Calculated properties

Q: What does DFT-r2SCAN give for a Na dopant on a Ga site in wurtzite gallium(III) nitride (charge 0, Cs but nearly C3v symmetry, local vibrational mode: the 3rd highest of 4, in a phonon gap)?
A: The fraction of the mode's kinetic energy on one N atom 2.21 Å from the defect Na atom is 0.45, the fraction of the mode's kinetic energy on one N atom 2.22 Å from the defect Na atom is 0.30 and the KE(defect Na)/KE(mode) is 0.14.

Q: What does DFT-r2SCAN give for a Cd–P defect pair (Cd(In)–P(In)) in zinc-blende indium(III) phosphide (charge -1, C1 symmetry, local vibrational mode: the 3rd highest of 10, mostly of atoms other than the defect's P, in a phonon gap) (remark: less sure, as it changed much with one k-point)?
A: The E_kin(atom)/E_kin(mode) for one P at 2.26 Å from the defect P is 0.28, the modal KE fraction (nearby P, maximum of 3 values) is 0.14, the squared amplitude of the normalised mass-weighted eigenvector on a nearby P atom (2nd largest value among 3 such atoms) is 0.09, the fractional contribution of a nearby phosphorus atom to the kinetic energy of the mode (3rd highest of 3 such contributions) is 0.07 and the E_kin(atom)/E_kin(mode) for one P at 2.28 Å from the defect P is 0.04.

Q: What does DFT-r2SCAN give for B on Ge's site next to Sb on Ge's site in diamond-cubic Ge (space group Fd-3m) (at the measured lattice, charge 0, C3v symmetry, local vibrational mode: the 2nd highest of 2, mainly a stretch of Sb-B)?
A: The KE(defect B)/KE(mode) is 0.94, the fraction of the mode's kinetic energy on a Sb atom 2.33 Å from the defect's B atom is 0.02 and the displacement angle θ relative to ⟨111⟩ (defect B) is 0 °.